First-principles data

Task: estimate the PBEsol result for hexagonal Ti₃AlC₂ [P6₃/mmc, No. 194] (-2% biaxial strain in the (11-20) plane).
Answer: density of states within about 0.4 eV of the Fermi level 0.315 states/eV per atom, energy relative to the unstrained cell 12.28 meV/atom and mean in-plane stress, positive in tension -8.175 GPa

Task: estimate the SCAN+rVV10 result for orthorhombic TiN₂ [Pnnm, No. 58] (on the lattice of RuN2).
Answer: density of states within about 0.2 eV of the Fermi level 0.106 states/eV per atom

Task: estimate the r2SCAN result for La4O3 [I4/mmm] (+1% biaxial strain in the (001) plane).
Answer: density of states within about 0.2 eV of the Fermi level 0.699 states/eV per atom, energy relative to the unstrained cell 2.304 meV/atom and mean in-plane stress, positive in tension 1.724 GPa

Task: estimate the r2SCAN result for cubic Ba₂ZnUO₆ [Fm-3m, No. 225].
Answer: volume 15 Å³/atom